First-principles data

DFT-r2SCAN gives SrNiAl4Si2 (P4/mmm) an interband ε2 at 3 eV of 24 and an interband ε2 at 5 eV of 8.6.